First-principles data

At the r²SCAN+rVV10 level, RbK₂Hg₃ [Cmcm, orthorhombic] shows a formation energy of -0.22 eV per atom.
At the r²SCAN+rVV10 level, La$_2$NiBi$_4$ [Amm2] (no spin) shows a formation energy of -0.66 eV per atom.
At the r2SCAN meta-GGA level, Na$_2$AgPbF$_5$ [Cmc2$_1$] shows a formation energy of -2.38 eV per atom.
According to r2SCAN meta-GGA, ThSnSe [P4/nmm] has a formation energy of -1.40 eV per atom.
According to r2SCAN meta-GGA, KBaTa2O6 [Fm-3m] has a formation energy of -3.07 eV per atom.
At the r²SCAN+rVV10 level, NaPt$_2$Se$_3$ [R$\bar{3}$m] shows a formation energy of -0.63 eV per atom.
At the r2SCAN meta-GGA level, K3Pd4Ag11 [P6/mmm] shows a formation energy of -0.02 eV per atom.
At the r2SCAN meta-GGA level, FeIr$_4$ [I4/mmm] shows a formation energy of -0.05 eV per atom.
At the HSE06 hybrid DFT level, In$_2$GeSiO$_6$ [P312] shows a formation energy of -1.92 eV per atom.
At the r2SCAN meta-GGA level, LiNbO3-type LiReO$_3$ shows a formation energy of -1.87 eV per atom.
At the r2SCAN meta-GGA level, Cs$_2$PtP$_2$ [Pmma] shows a formation energy of -0.64 eV per atom.
According to r2SCAN meta-GGA, Ba2PdBi4 [Amm2] has a formation energy of -0.75 eV per atom.